(111)-stacked superlattice of perovskite-structured SrTiO3 and CaTiO3, alternating 3 and 1 cation layers, stress-free, space group P1, pseudocubic axes with a ≤ b ≤ c by DFT (LDA) (remark: not checked against measurements; functionals disagree on how polar it is; its symmetry isn't settled; omits the quantum motion that keeps real SrTiO3 non-polar) => mean polar displacement of Ti along a 0.000 Å, mean polar displacement of Ti along b 0.052 Å, mean polar displacement of Ti along c 0.015 Å
Ba2N (barium nitride) (#166), structure optimized with r2SCAN by r2SCAN + SOC + Boltzmann transport with a constant mean free path (remark: the same calculation in r2SCAN missed its lab check; without dispersion, so weakly bound layers or chains may lie too far apart; so anisotropic that a polycrystal's value can lie far from the mean) => ordinary weak-field Hall coefficient at 295 K (negative if electron-like) (field along a) -17.6 ×10⁻¹⁰ m³/C, ordinary weak-field Hall coefficient at 295 K (negative if electron-like) (field along c) -3.23 ×10⁻¹⁰ m³/C, ordinary weak-field Hall coefficient at 295 K (negative if electron-like) (averaged over directions) -12.8 ×10⁻¹⁰ m³/C